compound & space group & functional & surface energy [J/m²] \\
\hline
ordered Mg$_{0.5}$Cd$_{0.5}$SnAs$_{2}$(001) surface & I$\bar{4}$ & DFT (r2SCAN) & 0.7 \\